DFT results

crystal & space group & case & functional & specific surface energy [J/m²] \\
\hline
YbBr2 & Pnnm & (201) surface & DFT (r2SCAN) & 0.34 \\
LaCrSe$_{3}$ & Pnma & (103) surface & r²SCAN+rVV10 & 0.95 \\